the aqueous cleavage of the Si-H bond of Si(SiH3)2(OH)-H (a cluster model of silicon) by water (helped by NH3), 3 further explicit waters, etchant at 1 mol/L, associative path / DLPNO-CCSD(T)/CBS//B3LYP-D4 plus ωB97M-V/SMD solvation (remark: this method missed its lab check; rough, as its top isn't a saddle) / Gibbs energy of activation at 25 °C taken as the largest increase from the reactants or any preceding minimum: 88.6 kJ/mol / log10 of the pseudo-first-order Eyring rate constant per bond in s⁻¹ at 25 °C and 1 mol/L etchant: -2.7
Ti(OH)₃–OTi(OH)₃ + H2O (aqueous Ti–O cleavage, TiO₂ cluster model), no further explicit waters, etchant at 1 mol/L, hydrolysis / r²SCAN-D4/SMD//B3LYP-D4 (remark: this method missed its lab check; the metal has fewer neighbors than in many solids, so may react far more easily than its film; the metal may hold too few waters; ωB97M-V's barriers on metals are below measured ones; forms with a further bridge, which can be much lower, were left out) / Gibbs energy of activation at 25 °C taken as the largest increase from the reactants or any preceding minimum: 43.5 kJ/mol / log10 of the Eyring rate constant per bond (s⁻¹) in pure water at 25 °C: 5.2
the aqueous cleavage of the Nb-O bond of NbO(OH)2-ONbO(OH)2 (a cluster model of Nb2O5) by HF with H3O⁺, 3 further explicit waters, etchant at 1 mol/L, its parts already together, an alternative to the lowest path found, a path on which the metal first binds the new group / PBE0-D3(BJ)/SMD//B3LYP-D4 (remark: this method missed its lab check; rough, as a constrained structure stands in for a saddle; a structure keeps a stray imaginary mode; the metal has fewer neighbors than in many solids, so may react far more easily than its film; the metal may hold too few waters; ωB97M-V's barriers on metals are below measured ones; forms with a further bridge, which can be much lower, were left out) / Gibbs energy of activation at 25 °C taken as the largest increase from the reactants or any preceding minimum: 36.0 kJ/mol
NH₂O⁻-mediated Ge–Si bond scission in the SiGe model cluster Ge(SiH₃)₃-SiH₃ in water, 3 further explicit waters, etchant at 1 mol/L, an alternative to the lowest path found, direct path with no adduct / ωB97M-V/C-PCM//B3LYP-D4 (remark: this method missed its lab check; ωB97M-V's barriers for Ge and SiGe are far above those from measured etch rates) / Gibbs energy of activation at 25 °C taken as the largest increase from the reactants or any preceding minimum: 151.5 kJ/mol
cleavage of the Sn–O bond by aqueous F⁻ in the Sn(OH)₃-OSn(OH)₃ cluster model of SnO₂, 6 further explicit waters, etchant at 1 mol/L, an alternative to the lowest path found, a path on which the metal first binds the new group / r²SCAN-D4/SMD//B3LYP-D4 (remark: this method missed its lab check; rough, as a constrained structure stands in for a saddle; the metal has fewer neighbors than in many solids, so may react far more easily than its film; the metal may hold too few waters; ωB97M-V's barriers on metals are below measured ones; forms with a further bridge, which can be much lower, were left out) / Gibbs energy of activation at 25 °C taken as the largest increase from the reactants or any preceding minimum: 56.7 kJ/mol
aqueous cleavage of the In-O bond of In(OH)2(H2O)-OSn(OH)3 (a cluster model of an oxide of In, Ga, Zn or Sn, such as IGZO or ITO) by water, 3 further explicit waters, in pure water, hydrolysis / LC-ωPBE-D3(BJ)/SMD//B3LYP-D4 (remark: this method missed its lab check; the metal has fewer neighbors than in many solids, so may react far more easily than its film; the metal may hold too few waters; ωB97M-V's barriers on metals are below measured ones; forms with a further bridge, which can be much lower, were left out) / Gibbs energy of activation at 25 °C taken as the largest increase from the reactants or any preceding minimum: 46.7 kJ/mol / log10 of the Eyring rate constant per bond (s⁻¹) in pure water at 25 °C: 4.6
O–O-preserving pathway for Ti–N cleavage by H₂O₂(aq) in a TiF₃-NH₂ cluster representing the oxidized surface of titanium nitride, 3 further explicit waters, etchant at 1 mol/L, a path on which the metal first binds the new group / r²SCAN-D4/SMD//B3LYP-D4 (remark: this method missed its lab check; the metal has fewer neighbors than in many solids, so may react far more easily than its film; the metal may hold too few waters; ωB97M-V's barriers on metals are below measured ones) / Gibbs energy of activation at 25 °C taken as the largest increase from the reactants or any preceding minimum: 41.2 kJ/mol / log10 of the pseudo-first-order Eyring rate constant per bond in s⁻¹ at 25 °C and 1 mol/L etchant: 5.6
the aqueous oxidation of the Ge-Ge bond of GeH(OH)2-GeH3 (a cluster model of germanium) by H2O2 with NH3, 3 further explicit waters, etchant at 1 mol/L, its parts already together, multistep oxidation / r²SCAN-D4/SMD//B3LYP-D4 (remark: this method missed its lab check; ωB97M-V's barriers for Ge and SiGe are far above those from measured etch rates) / Gibbs energy of activation at 25 °C taken as the largest increase from the reactants or any preceding minimum: 55.4 kJ/mol / lg(k/s⁻¹) per bond from Eyring theory at 25 °C and c(preassociated etchant) = 1 mol/L: 3.1
water-induced splitting of the B(OH)₂-OSi(OH)₃ cluster (borosilicate glass model) at its B-O linkage in aqueous medium, 2 further explicit waters, in pure water, an alternative to the lowest path found, associative path / r²SCAN-D4/SMD//B3LYP-D4 (remark: this method missed its lab check) / Gibbs energy of activation at 25 °C taken as the largest increase from the reactants or any preceding minimum: 58.4 kJ/mol
aqueous-phase oxidation of GeF₃-SiH₃ (a model cluster for SiGe) with H₂O₂ at the Ge-Si bond, 3 further explicit waters, etchant at 1 mol/L, multistep oxidation / r²SCAN-D4/SMD//B3LYP-D4 (remark: this method missed its lab check; ωB97M-V's barriers for Ge and SiGe are far above those from measured etch rates) / largest free energy barrier at 25 °C measured from the reactants or any preceding on- or off-pathway minimum: 28.3 kJ/mol
the aqueous cleavage of the Sc-O bond of Sc(OH)F(H2O)-OSc(OH)2(H2O) (a cluster model of Sc2O3) by H3PO4, 3 further explicit waters, etchant at 1 mol/L, a path on which the metal first binds the new group / LC-ωPBE-D3(BJ)/SMD//B3LYP-D4 (remark: this method missed its lab check; the metal has fewer neighbors than in many solids, so may react far more easily than its film; the metal may hold too few waters; ωB97M-V's barriers on metals are below measured ones; forms with a further bridge, which can be much lower, were left out) / Gibbs energy of activation at 25 °C taken as the largest increase from the reactants or any preceding minimum: 50.1 kJ/mol / log10 of the pseudo-first-order Eyring rate constant per bond in s⁻¹ at 25 °C and 1 mol/L etchant: 4.0
reaction of OH⁻ with Si(C₆H₅)(OH)₂-OSiH₃ in water that breaks the Si-O bond (cluster model of a low-k film or silane monolayer), 3 further explicit waters, etchant at 1 mol/L, associative path / LC-ωPBE-D3(BJ)/SMD//B3LYP-D4 (remark: this method missed its lab check) / Gibbs energy of activation at 25 °C taken as the largest increase from the reactants or any preceding minimum: 44.7 kJ/mol / log10 of the pseudo-first-order Eyring rate constant per bond in s⁻¹ at 25 °C and 1 mol/L etchant: 5.0
cleavage of the Si–Ge bond by aqueous F⁻ in the Si(OH)₃-Ge(SiH₃)₃ cluster model of SiGe, 3 further explicit waters, etchant at 1 mol/L, associative path / ωB97M-V/SMD//B3LYP-D4 (remark: this method missed its lab check; ωB97M-V's barriers for Ge and SiGe are far above those from measured etch rates) / Gibbs energy of activation at 25 °C taken as the largest increase from the reactants or any preceding minimum: 37.2 kJ/mol / log10 of the pseudo-first-order Eyring rate constant per bond in s⁻¹ at 25 °C and 1 mol/L etchant: 6.3 / log_10 of the per-bond second-order Eyring rate constant (M⁻¹ s⁻¹) at 25 °C in the dilute limit: 6.3
Si(OH)₂F–OSi(OH)₃ + H2O (aqueous Si–O cleavage, SiO₂ cluster model), no further explicit waters, etchant at 1 mol/L, associative path / LC-ωPBE-D3(BJ)/SMD//B3LYP-D4 (remark: this method missed its lab check) / Gibbs energy of activation at 25 °C taken as the largest increase from the reactants or any preceding minimum: 132.0 kJ/mol / log10 of the Eyring rate constant per bond (s⁻¹) in pure water at 25 °C: -10.3
the aqueous oxidation of the Si-Si bond of SiH2(SiH3)-SiH3 (a cluster model of silicon) by H2O2, 6 further explicit waters, etchant at 1 mol/L, multistep oxidation / PBE0-D3(BJ)/SMD//B3LYP-D4 (remark: this method missed its lab check) / Gibbs energy of activation at 25 °C taken as the largest increase from the reactants or any preceding minimum: 107.2 kJ/mol / log10 of the pseudo-first-order Eyring rate constant per bond in s⁻¹ at 25 °C and 1 mol/L etchant: -6.0
H₂F₃⁻-mediated Si–N bond scission in the SiCN model cluster Si(CH₃)₃-NHSiH₃ in water, 3 further explicit waters, etchant at 1 mol/L, direct path with no adduct / ωB97M-V/C-PCM//B3LYP-D4 (remark: this method missed its lab check; ωB97M-V's Si-N barriers are far below those from measured etch rates) / Gibbs energy of activation at 25 °C taken as the largest increase from the reactants or any preceding minimum: 75.1 kJ/mol / log10 of the pseudo-first-order Eyring rate constant per bond in s⁻¹ at 25 °C and 1 mol/L etchant: -0.4